DFT results

We ran PET-MAD-S 1.6 (machine-learned potential) on NbTeS (P2/m, monoclinic) (remark: doubtful: it includes the strain energy of another functional's geometry) and found that its energy of mixing from NbTe2 and NbS2 in the P-3m1 structure is 1.407 meV/atom.